Crystal	Method	Sc spin moment [Bohr magnetons]	Fe spin moment [Bohr magnetons]
MgZn2-type ScFe2	B3LYP	0.77	2.81